DFT results

compound; symmetry; method; remark; ΔH_mix relative to Al2NP (P3m1) and In2NP (P3m1) [meV atom⁻¹]
Al2In4N3P3; Cm; optB88-vdW; doubtful: it includes the strain energy of another functional's geometry; -14.91
Al5InN3P3; P31m; DFT-PBE; -; 52.83